Computed values

crystal  symmetry  system  method  result
RuCr$_2$C  #160  ruthenium-99 Mössbauer spectra  DFT (r2SCAN)  δ$_{IS}$ (Ru, rel. to Ru metal) 0.02 mm/s; Ru quadrupole interaction eQV_zz -0.26 mm/s; principal EFG component V$_{zz}$ at the Ru site -3.36 ×10²¹ V/m²; EFG asymmetry (Ru) 0.08
RuScY$_2$  #44  ruthenium-99 Mössbauer spectra  DFT (r2SCAN)  δ$_{IS}$ (Ru, rel. to Ru metal) 0.01 mm/s; Ru quadrupole interaction eQV_zz -0.67 mm/s; principal EFG component V$_{zz}$ at the Ru site -8.64 ×10²¹ V/m²; EFG asymmetry (Ru) 0.90
Nb2RuAu  P4/mmm  99Ru Mössbauer spectrum  DFT (r2SCAN)  δ$_{IS}$ (Ru, rel. to Ru metal) 0.13 mm/s; Ru quadrupole interaction eQV_zz 0.56 mm/s; principal EFG component V$_{zz}$ at the Ru site 7.19 ×10²¹ V/m²; EFG asymmetry (Ru) 0.00
GaRu$_2$Mg$_2$  #127  ruthenium-99 Mössbauer spectra  DFT (r2SCAN)  δ$_{IS}$ (Ru, rel. to Ru metal) -0.25 mm/s; Ru quadrupole interaction eQV_zz -0.58 mm/s; principal EFG component V$_{zz}$ at the Ru site -7.52 ×10²¹ V/m²; EFG asymmetry (Ru) 0.67
Ru$_2$Gd$_3$Ge$_3$  #63  ruthenium-99 Mössbauer spectra  DFT (r2SCAN)  δ$_{IS}$ (Ru, rel. to Ru metal) -0.39 mm/s; Ru quadrupole interaction eQV_zz -0.41 mm/s; principal EFG component V$_{zz}$ at the Ru site -5.23 ×10²¹ V/m²; EFG asymmetry (Ru) 0.47
RuCoSr$_3$O$_6$  #15  ruthenium-99 Mössbauer spectra  DFT (r2SCAN)  δ$_{IS}$ (Ru, rel. to Ru metal) -0.22 mm/s; Ru quadrupole interaction eQV_zz 0.82 mm/s; principal EFG component V$_{zz}$ at the Ru site 10.6 ×10²¹ V/m²; EFG asymmetry (Ru) 0.54
Cu$_3$RuLa$_2$  #8  ruthenium-99 Mössbauer spectra  DFT (r2SCAN)  δ$_{IS}$ (Ru, rel. to Ru metal) -0.03 mm/s; Ru quadrupole interaction eQV_zz -0.62 mm/s; principal EFG component V$_{zz}$ at the Ru site -8.06 ×10²¹ V/m²; EFG asymmetry (Ru) 0.13
Zn$_2$RuY$_3$  #65  ruthenium-99 Mössbauer spectra  DFT (r2SCAN)  δ$_{IS}$ (Ru, rel. to Ru metal) -0.02 mm/s; Ru quadrupole interaction eQV_zz -0.06 mm/s; principal EFG component V$_{zz}$ at the Ru site -0.76 ×10²¹ V/m²; EFG asymmetry (Ru) 0.03
Sc4RuIr3  I4/mmm  99Ru Mössbauer spectrum  DFT (r2SCAN)  δ$_{IS}$ (Ru, rel. to Ru metal) -0.20 mm/s; Ru quadrupole interaction eQV_zz 0.05 mm/s; principal EFG component V$_{zz}$ at the Ru site 0.68 ×10²¹ V/m²; EFG asymmetry (Ru) 0.00
PtRuMgSc  #216  ruthenium-99 Mössbauer spectra  DFT (r2SCAN)  δ$_{IS}$ (Ru, rel. to Ru metal) -0.43 mm/s; Ru quadrupole interaction eQV_zz 0.00 mm/s
Mn6RuIr  P4/m  99Ru Mössbauer spectrum  DFT (r2SCAN)  δ$_{IS}$ (Ru, rel. to Ru metal) -0.12 mm/s; Ru quadrupole interaction eQV_zz -0.02 mm/s; principal EFG component V$_{zz}$ at the Ru site -0.24 ×10²¹ V/m²; EFG asymmetry (Ru) 0.00
RuSnTe  #14  ruthenium-99 Mössbauer spectra  DFT (r2SCAN)  δ$_{IS}$ (Ru, rel. to Ru metal) -0.62 mm/s; Ru quadrupole interaction eQV_zz 0.98 mm/s; principal EFG component V$_{zz}$ at the Ru site 12.6 ×10²¹ V/m²; EFG asymmetry (Ru) 0.92
Al$_4$RuSr  #51  ruthenium-99 Mössbauer spectra  DFT (r2SCAN)  δ$_{IS}$ (Ru, rel. to Ru metal) -0.21 mm/s; Ru quadrupole interaction eQV_zz 0.20 mm/s; principal EFG component V$_{zz}$ at the Ru site 2.53 ×10²¹ V/m²; EFG asymmetry (Ru) 0.23
Al$_4$RuY  #51  ruthenium-99 Mössbauer spectra  DFT (r2SCAN)  δ$_{IS}$ (Ru, rel. to Ru metal) -0.20 mm/s; Ru quadrupole interaction eQV_zz -0.19 mm/s; principal EFG component V$_{zz}$ at the Ru site -2.45 ×10²¹ V/m²; EFG asymmetry (Ru) 0.15
RuNi$_2$La$_2$  #15  ruthenium-99 Mössbauer spectra  DFT (r2SCAN)  δ$_{IS}$ (Ru, rel. to Ru metal) 0.06 mm/s; Ru quadrupole interaction eQV_zz 0.64 mm/s; principal EFG component V$_{zz}$ at the Ru site 8.22 ×10²¹ V/m²; EFG asymmetry (Ru) 0.83
RuVTa  #107  ruthenium-99 Mössbauer spectra  DFT (r2SCAN)  δ$_{IS}$ (Ru, rel. to Ru metal) 0.03 mm/s; Ru quadrupole interaction eQV_zz -0.22 mm/s; principal EFG component V$_{zz}$ at the Ru site -2.87 ×10²¹ V/m²; EFG asymmetry (Ru) 0.00
Al$_2$IrRuFe$_2$Ti$_2$  #115  ruthenium-99 Mössbauer spectra  DFT (r2SCAN)  δ$_{IS}$ (Ru, rel. to Ru metal) -0.09 mm/s
PdRuSrAs$_2$  #119  ruthenium-99 Mössbauer spectra  DFT (r2SCAN)  δ$_{IS}$ (Ru, rel. to Ru metal) -0.57 mm/s; Ru quadrupole interaction eQV_zz -0.15 mm/s; principal EFG component V$_{zz}$ at the Ru site -1.99 ×10²¹ V/m²; EFG asymmetry (Ru) 0.00
RuCoLa$_6$Ca$_2$  #225  ruthenium-99 Mössbauer spectra  DFT (r2SCAN)  δ$_{IS}$ (Ru, rel. to Ru metal) 0.25 mm/s; Ru quadrupole interaction eQV_zz 0.00 mm/s
RuPd2Pt8  C2/m  99Ru Mössbauer spectrum  DFT (r2SCAN)  δ$_{IS}$ (Ru, rel. to Ru metal) -0.39 mm/s; Ru quadrupole interaction eQV_zz -0.10 mm/s; principal EFG component V$_{zz}$ at the Ru site -1.23 ×10²¹ V/m²; EFG asymmetry (Ru) 0.10
Ru$_3$Zr$_3$SiP$_2$  #189  ruthenium-99 Mössbauer spectra  DFT (r2SCAN)  δ$_{IS}$ (Ru, rel. to Ru metal) -0.33 mm/s; Ru quadrupole interaction eQV_zz -0.30 mm/s; principal EFG component V$_{zz}$ at the Ru site -3.87 ×10²¹ V/m²; EFG asymmetry (Ru) 0.43
TaRuRhIr  Pmmm  99Ru Mössbauer spectrum  DFT (r2SCAN)  δ$_{IS}$ (Ru, rel. to Ru metal) -0.08 mm/s; Ru quadrupole interaction eQV_zz -0.07 mm/s; principal EFG component V$_{zz}$ at the Ru site -0.89 ×10²¹ V/m²; EFG asymmetry (Ru) 0.94
RuPdMnO$_6$  #15  ruthenium-99 Mössbauer spectra  DFT (r2SCAN)  δ$_{IS}$ (Ru, rel. to Ru metal) 0.02 mm/s; Ru quadrupole interaction eQV_zz 0.23 mm/s; principal EFG component V$_{zz}$ at the Ru site 3.00 ×10²¹ V/m²; EFG asymmetry (Ru) 0.62
Y2Ru2Sn2C  C2/m  99Ru Mössbauer spectrum  DFT (r2SCAN)  δ$_{IS}$ (Ru, rel. to Ru metal) -0.25 mm/s; Ru quadrupole interaction eQV_zz 0.25 mm/s; principal EFG component V$_{zz}$ at the Ru site 3.20 ×10²¹ V/m²; EFG asymmetry (Ru) 0.56
Ir$_2$RuCa$_4$  #12  ruthenium-99 Mössbauer spectra  DFT (r2SCAN)  δ$_{IS}$ (Ru, rel. to Ru metal) 0.23 mm/s; Ru quadrupole interaction eQV_zz 0.77 mm/s; principal EFG component V$_{zz}$ at the Ru site 9.94 ×10²¹ V/m²; EFG asymmetry (Ru) 0.01
RuTi$_3$Bi$_6$O$_{18}$  #1  ruthenium-99 Mössbauer spectra  DFT (r2SCAN)  δ$_{IS}$ (Ru, rel. to Ru metal) 0.23 mm/s; Ru quadrupole interaction eQV_zz 0.27 mm/s; principal EFG component V$_{zz}$ at the Ru site 3.43 ×10²¹ V/m²; EFG asymmetry (Ru) 0.64
RuMnCuO$_6$  #15  ruthenium-99 Mössbauer spectra  DFT (r2SCAN)  δ$_{IS}$ (Ru, rel. to Ru metal) 0.21 mm/s; Ru quadrupole interaction eQV_zz -0.41 mm/s; principal EFG component V$_{zz}$ at the Ru site -5.28 ×10²¹ V/m²; EFG asymmetry (Ru) 0.02
La4Mn3RuSi4  P-4m2  99Ru Mössbauer spectrum  DFT (r2SCAN)  δ$_{IS}$ (Ru, rel. to Ru metal) -0.25 mm/s; Ru quadrupole interaction eQV_zz -0.03 mm/s; principal EFG component V$_{zz}$ at the Ru site -0.43 ×10²¹ V/m²; EFG asymmetry (Ru) 0.00
GaCuRu$_2$Sc$_4$  #166  ruthenium-99 Mössbauer spectra  DFT (r2SCAN)  δ$_{IS}$ (Ru, rel. to Ru metal) 0.10 mm/s; Ru quadrupole interaction eQV_zz 0.00 mm/s
Rh$_4$RuV$_4$  #139  ruthenium-99 Mössbauer spectra  DFT (r2SCAN)  δ$_{IS}$ (Ru, rel. to Ru metal) 0.07 mm/s; Ru quadrupole interaction eQV_zz -0.47 mm/s; principal EFG component V$_{zz}$ at the Ru site -6.06 ×10²¹ V/m²; EFG asymmetry (Ru) 0.08
La5Ru2Bi  I4/mcm  99Ru Mössbauer spectrum  DFT (r2SCAN)  δ$_{IS}$ (Ru, rel. to Ru metal) 0.06 mm/s; Ru quadrupole interaction eQV_zz -0.55 mm/s; principal EFG component V$_{zz}$ at the Ru site -7.06 ×10²¹ V/m²; EFG asymmetry (Ru) 0.53
PtRh$_2$Ru  #166  ruthenium-99 Mössbauer spectra  DFT (r2SCAN)  δ$_{IS}$ (Ru, rel. to Ru metal) 0.00 mm/s; Ru quadrupole interaction eQV_zz 0.12 mm/s; principal EFG component V$_{zz}$ at the Ru site 1.53 ×10²¹ V/m²; EFG asymmetry (Ru) 0.00